## Sc4ZrCu5 (P4/mmm, tetragonal), neutral vacancy on the Zr sublattice, relative to the pure elements, supercell of 40 atoms
r2SCAN meta-GGA results
formation energy: 2.14 eV

## CaMg14Zr (P-6m2, hexagonal), neutral antisite Zr on the Mg sublattice (next to 10 Mg and 2 Zr), relative to the pure elements, supercell of 32 atoms
PET-OMat-S (machine-learned potential) results
formation energy: 0.31 eV

## Ga6Te4SeS, neutral antisite S on the Te sublattice (site 4 of 4) in a sheet, relative to the pure elements, supercell of 60 atoms
HSE06 hybrid DFT results
formation energy: -0.53 eV

## La2Rh4ZnGa3 (P-4m2, tetragonal), neutral vacancy on the Ga sublattice (5-fold site), relative to the pure elements, supercell of 30 atoms
HSE06 hybrid DFT results
remark: doubtful: it includes the strain energy of another functional's geometry
formation energy: 2.58 eV

## TaRh7 (Fm-3m, cubic), neutral antisite Ta on the Rh sublattice (next to 12 Rh), 32-atom supercell, Rh-rich conditions
r2SCAN+D3(BJ)-ATM results
formation energy: -0.01 eV

## Mg3AlB8 (P6/mmm, hexagonal), neutral antisite Al on the Mg sublattice (site 1 of 2), relative to the pure elements, supercell of 48 atoms
r2SCAN meta-GGA results
formation energy: 0.04 eV

## In5Al3Sb8 (Cm, monoclinic), neutral vacancy on the In sublattice (site 4 of 5), relative to the pure elements, supercell of 48 atoms
MACE-MPA-0 (machine-learned potential) results
formation energy: 1.14 eV

## TiPd14Sn (P4/mmm, tetragonal), neutral vacancy on the Pd sublattice (site 1 of 5), relative to the pure elements, supercell of 32 atoms
r2SCAN+D3(BJ)-ATM results
formation energy: 1.60 eV

## TiMnRuSi (F-43m, cubic), neutral C interstitial defect, relative to the pure elements, supercell of 32 atoms
DFT (PBEsol) results
formation energy: 1.24 eV

## Y2Pt3CuGe4 (P-4m2, tetragonal), neutral vacancy on the Ge sublattice (site 1 of 3), relative to the pure elements, supercell of 30 atoms
mBEEF results
remark: doubtful: it includes the strain energy of another functional's geometry
formation energy: 1.38 eV

## InGa2AlSb4 (P-4m2, tetragonal), neutral antisite Al on the Sb sublattice (next to 2 Ga and 2 In), relative to the pure elements, supercell of 32 atoms
PBEsol+D3(BJ) results
remark: doubtful: it includes the strain energy of another functional's geometry
formation energy: 1.67 eV

## MnFe2Al (F-43m), neutral Al vacancy, 32-atom cell, from the pure elements
rMS-RPBEl results
remark: doubtful: it includes the strain energy of another functional's geometry
formation energy: -0.56 eV